Computed values

Crystal	Case	Functional	Remark	XPS chemical shift of Hf 4f7/2 from the substrate component [eV]
hydroxylated (001) face of monoclinic-phase HfO2 bearing 7.6 bridging OH groups per square nanometer	surface Hf atom (bonded to 6 O, and to N of the adsorbate; 1.0 Å below the adsorbate-free surface's top heavy atom; one of 2 alike) beside intact adsorbed Hf(NMe2)4, adsorbed at a surface density of 0.95 × 10¹⁴ per cm²	PBEsol ΔSCF on r²SCAN+rVV10 geometries	its lab check passed, but had no case like this; at best metastable, as a reacted form is lower; less sure for a transition metal in a compound	-0.15